DFT results

crystal; space group; system; method; remark; result
LuBiO₂ (lutetium bismuth oxide); R3̄m; -; vdW-DF-C09; -; electronic DOS in a window of about ±0.2 eV centered on the Fermi energy 0.123 states/eV per atom
VO (vanadium oxide); P4/nmm; -; OFR2; -; "electronic DOS in a window of about ±0.2 eV centered on the Fermi energy 0.690 states/eV per atom; mean Fermi velocity ⟨v_F⟩ 3.710 10⁵ m/s"
FeSi-type CrSi; -; -1.5% biaxial strain in the (111) plane; DFT (r2SCAN); -; "electronic DOS in a window of about ±0.2 eV centered on the Fermi energy 0.953 states/eV per atom; avg. in-plane stress (+ = tension) -7.163 GPa"
Ge₆Si₃C; R3m; +2.4% biaxial strain in the (0001) plane; DFT (r2SCAN); -; "electronic DOS in a window of about ±0.2 eV centered on the Fermi energy 0.060 states/eV per atom; strain-induced change in total energy 13.69 meV atom⁻¹; avg. in-plane stress (+ = tension) 4.486 GPa"
Hf-Nb-Al compound Hf₂NbAl; Cmcm; -; DFT (r2SCAN); -; electronic DOS in a window of about ±0.2 eV centered on the Fermi energy 0.748 states/eV per atom
Co-Al compound Co₂Al₃; P3̄m1; -; DFT (r2SCAN); -; electronic DOS in a window of about ±0.2 eV centered on the Fermi energy 0.758 states/eV per atom
LaPtAlGe (lanthanum platinum aluminum germanide); Cmcm; +2% uniaxial strain along [010]; DFT (PBEsol); -; "electronic DOS in a window of about ±0.2 eV centered on the Fermi energy 0.621 states/eV per atom; strain-induced change in total energy 2.090 meV atom⁻¹; longitudinal stress in uniaxial tension (+) or compression (−) 1.605 GPa"
Ti-Nb-Ru compound Ti₂Nb₃Ru₅; P4/mmm; -; hybrid DFT (HSE06); -; electronic DOS in a window of about ±0.2 eV centered on the Fermi energy 0.692 states/eV per atom
Ta₆FeSb₂ (tantalum iron antimonide); P6̄2m; -; r²SCAN-L; -; electronic DOS in a window of about ±0.2 eV centered on the Fermi energy 0.602 states/eV per atom
PdIrNi₂Ge₂ (palladium iridium nickel germanide); P6̄m2; -; DFT (r2SCAN); -; electronic DOS in a window of about ±0.2 eV centered on the Fermi energy 0.595 states/eV per atom
TiNbPd8; P4/m; at 6 GPa; hybrid DFT (HSE06); -; electronic DOS in a window of about ±0.2 eV centered on the Fermi energy 0.607 states/eV per atom
Ba-Au-Zn compound Ba₂Au₂Zn; C2/m; +1.6% biaxial strain in the (001) plane; hybrid DFT (HSE06); -; electronic DOS in a window of about ±0.2 eV centered on the Fermi energy 0.579 states/eV per atom
Rb₂NaZnF₆ (rubidium sodium zinc fluoride); I4/mmm; on the lattice of K2NaZnF6; WC; doubtful: the average over energy may be far from the value at the Fermi level itself, and can even change the other way; electronic DOS in a window of about ±0.2 eV centered on the Fermi energy 0.905 states/eV per atom
Y-Fe-Sn compound Y₃FeSn; Pm3̄m; -; DFT (PBEsol); -; electronic DOS in a window of about ±0.2 eV centered on the Fermi energy 0.792 states/eV per atom
Pd-Ag compound Pd₄Ag₅; Immm; -; HLE17; -; electronic DOS in a window of about ±0.2 eV centered on the Fermi energy 0.249 states/eV per atom
YNi2B2C; I4/mmm; -; revTPSS; -; electronic DOS in a window of about ±0.2 eV centered on the Fermi energy 0.501 states/eV per atom